1. 4H-SiC [P63mc], P on C's site next to a vacancy of C, 4H polytype, charge 0, spin 1/2, on the hexagonal site of C and the quasi-cubic site of C, about Cs symmetry: HSE (remark: this charge is never the stable one) net spin on all the C atoms 0.32 electrons, net spin on all the P atoms 0.01 electrons, net spin on all the Si atoms 0.68 electrons